With ωB97M-V//r2SCAN+rVV10, we obtain for 1,3-dimethylimidazol-2-ylidene adsorbed on diamond(100)-(2×1), with one H on each dimer atom (coverage 0.99 per nm², intact) (remark: not checked against measurements) an adsorbate binding energy E_b (more negative = stronger binding) of -0.62 eV. With DFT-HSE06, we obtain for the B_Mg–V_O complex in rock-salt MgO (global-minimum configuration found for each charge state) (remark: not checked against measurements) a hydrostatic strain-induced shift in formation energy for charge state q = +1 at ΔV/V = -1.5%, with E_F at the valence band maximum of 48 meV, a hydrostatic strain-induced shift in formation energy for charge state q = +1 at ΔV/V = +1.5%, with E_F at the valence band maximum of -59 meV, a strain-induced change in formation energy of the defect in charge state +1 with the Fermi level at the valence band maximum, most favourable orientation, (001) biaxial strain of -2% of 80 meV, a strain-induced change in formation energy of the defect in charge state +1 with the Fermi level at the valence band maximum, most favourable orientation, (001) biaxial strain of +2% of -124 meV, a formation enthalpy change of the defect in charge state +1 with uniaxial loading along [110] to -1% strain, preferred orientation, Fermi energy at the valence-band edge of 16 meV and a formation enthalpy change of the defect in charge state +1 with uniaxial loading along [110] to +1% strain, preferred orientation, Fermi energy at the valence-band edge of -11 meV. Calculations on an O atom (neighbours Ga at 1.89 Å (which has 5 O), In at 2.13 Å (5 O), In at 2.14 Å (6 O)) in amorphous In-Ga oxide (In:Ga = 1:1) (defect-free, quenched sample 4, 1 eV broadening, energy scale calibrated to ZnO's measured peak) with r2SCAN with half a core hole (remark: such values missed their lab check; a learned potential made the glass) yield a X-ray absorption onset E_onset at the O K edge (0.25 Mb criterion) of 531.31 eV, an O K-edge XAS centroid (528–548 eV) of 538.66 eV, a X-ray absorption peak energy E_p (O K edge, 1st of 3 peaks) of 533.4 eV, an energy position of oxygen K-edge XANES peak 2 of 3 of 535.6 eV and a photon energy at the 3rd of 3 O K-edge absorption maxima of 541.5 eV. With DD-PBE0 on HSE06 geometries, we obtain for Zr_Al in α-Al₂O₃ (spin-1/2 center with charge 0 and roughly C1 symmetry) a total net spin on aluminum atoms of 0.03 electrons, a total net spin on oxygen atoms of 0.26 electrons and a total net spin on zirconium atoms of 0.71 electrons. With optB88-vdW//rev-vdW-DF2, we obtain for the reaction CH₄* → CH₃* + H* on Ir(111) precovered with 7.8 CH₃ per nm² (supercell area of 1.03 nm²) (remark: the same calculation in rev-vdW-DF2 missed its lab check on clean surfaces' barriers; the barrier may be too high, as the path starts above the reactants' lowest state) an activation energy from the adsorbed reactant of 1.99 eV, an activation barrier for the back reaction starting from separately adsorbed products of 0.71 eV, a TS energy vs. gas-phase reactant of 1.83 eV and a ΔE_a,app (covered − clean), with gas-phase reference states of 1.31 eV. Calculations on an isolated pair of neutral Zr and Hg atoms (lowest electronic state found, head-on collision, by centre-of-mass energy) with scalar-relativistic LDA (remark: not checked against measurements) yield a minimum internuclear distance at a collision energy of 1000 eV of 0.730 angstrom and a minimum internuclear distance at a collision energy of 3000 eV of 0.532 angstrom. With DFT-r2SCAN, we obtain for an O atom (bonded to 2 In and 2 Zn; 3.29 Å from the defect) at interstitial H (charge -1; as a hydroxyl; nearest metals Zn at 2.4 Å, Zn at 2.5 Å, Zn at 2.6 Å, Zn at 2.6 Å and Zn at 2.7 Å) in In-Zn-O in the amorphous phase (In:Zn at. ratio 1:3) (remark: such values missed their lab check; a learned potential made the glass; it may ionize in a larger cell; metals trap two of the electrons, and in HSE06 such forms are almost never as stable as charge +1) a ¹⁷O NMR quadrupolar coupling parameter C_Q of -2.50 MHz and an EFG asymmetry parameter η of 0.35. Calculations on a Ga atom (bonded to 5 O; 3.94 Å from the defect) at an O vacancy holding one H (charge -1; as H on metal; the missing O was bonded to 2 In, 1 Ga and 1 Zn; nearest metals Ga at 1.8 Å, In at 1.9 Å, Zn at 2.6 Å, In at 3.0 Å and Ga at 3.6 Å) in a-InGaZnO (In:Ga:Zn = 1:3:2) with LAK on r2SCAN geometries (remark: such values missed their lab check; a learned potential made the glass; it may ionize in a larger cell; metals trap two of the electrons, and in HSE06 such forms are almost never as stable as charge +1) yield a quadrupole interaction constant C_Q of the ⁷¹Ga nucleus of 10.3 MHz. With DFT-HSE06, we obtain for a vacancy of Sn in rutile SnO2 (P42/mnm) (charge -3, spin 1/2, about C1 symmetry, nucleus: Sn with 6 O at 1.93 to 2.12 Å, 2.1 Å from the atom with the most spin) a Voronoi atomic spin population ρ of -0.005 electrons, a local s-channel spin population (PAW-sphere projection) of -0.004 electrons, a local p-channel spin population (PAW-sphere projection) of -0.007 electrons, a d-orbital spin population in the atom's PAW sphere of -0.001 electrons and a f-electron spin density integrated over the atomic PAW sphere of 0.002 electrons. With r2SCAN on r2SCAN+rVV10 geometries, we obtain for an O atom (in C2H7OSi; bonded to H and Si; accepting an H bond from O) of the adsorbed product of the step O-SiMe2(NMe2)* + H2O → O-SiMe2(OH)* + HNMe2 (earlier: SiMe2(NMe2)2 binds at O-H and loses NMe2 as HNMe2) on amorphous SiO₂ bearing 4.1 OH groups per square nanometer (adsorption density 0.69 nm⁻²) (remark: one small patch, and a learned potential made the glass; the surface is metastable, as it has a lower form; the product may have lower forms) a ground-state q_Bader(O) of -1.47 e, a final-state partial charge on O from Bader analysis, including the charge of the core hole of -0.85 e and a Bader electron gain ΔN of the adsorbate in response to core ionization (overestimates the transferred charge) of 0.12. Calculations on the reaction [C4H9O3P]H* + MoO2Cl2 → [C4H9O3P]MoO2Cl* + HCl at a full inhibitor layer of butylphosphonic acid (bound by BuPO3H2 + OH* → PC4H10O3* + H2O; 4.7 per nm²) on amorphous Ta₂O₅ surface bearing 4.7 OH groups per nm² (A = 1.27 nm², P = 10 Pa) with transition-state theory on ωB97M-V//r2SCAN+rVV10 (remark: not checked against measurements; one patch of a glass that a learned potential made; the slab has a lower form; with estimated vibrations) yield an Arrhenius activation energy of the reaction from the adsorbed state at 400 °C of 0.75 eV, a common logarithm of the forward reaction rate coefficient (per second, from the adsorbed state) at 400 °C of 6.9, a base-10 logarithm of the reverse rate coefficient in s⁻¹ at 400 °C of 12.4 and a log10 of the reactive sticking probability at 400 °C of -6.5. Calculations on a Ga atom (neighbours O at 1.81, 1.83 and 1.85 Å; H at 1.64 Å; nearest metal Ga at 2.99 Å; 1.63 Å from the defect) at an O vacancy holding one H (charge +1; as H on metal; the missing O was bonded to 2 In and 1 Ga; nearest metals Ga at 1.6 Å, In at 2.1 Å, In at 2.9 Å, In at 3.1 Å and Ga at 3.2 Å) in a-InGaZnO (In:Ga:Zn = 4:2:3) with DFT-r2SCAN (remark: such values missed their lab check; a learned potential made the glass) yield a quadrupole interaction constant C_Q of the ⁷¹Ga nucleus of 12.3 MHz and an EFG asymmetry parameter η of 0.28.